With r²SCAN+rVV10, we obtain for the band of the Si-O stretch of OH bonded to Si (mixed with the bend of OH bonded to Si; motion of the slab's own bonds; 3 modes per cell) at the reacting site before the step O-H* + MoOCl4 → O-MoOCl3* + HCl on α-cristobalite SiO2(101) with 4.9 single silanols per nm² (1.6 nm² cell) (remark: such values missed their lab check in r2SCAN+rVV10) a harmonic wavenumber of the band's lowest mode of 891 cm-1, a harmonic wavenumber of the band's highest mode of 921 cm-1, a harmonic wavenumber (as seen by a field normal to the surface) of 920 cm-1 and a harmonic wavenumber (as seen by a field parallel to the surface) of 904 cm-1.